Calculated properties

crystal & method & remark & electron barrier [eV] & hole barrier [eV] \\
\hline
monolayer InSe/VN(100) interface & r²SCAN+rVV10 with HSE06 band edges & this method failed a lab check: a barrier's change between two contacts, against spectra & 0.0476 & 2.36 \\
monolayer BiOBr on Ag(111) & r²SCAN+rVV10 with HSE06 band edges & this method failed a lab check: a barrier's change between two contacts, against spectra & -0.435 & 3.55 \\